SrCd3Ga2 (space group P6/mmm) was studied in DFT (PBEsol), where its lowest ω_opt(Γ) (< 0 if imaginary) equals 38.99 cm-1.
PdNi2 (space group P-3m1) (+0.75% biaxial strain in the (0001) plane) was studied in PET-OMat-S (machine-learned potential), where its average volume per atom equals 13 A^3/atom.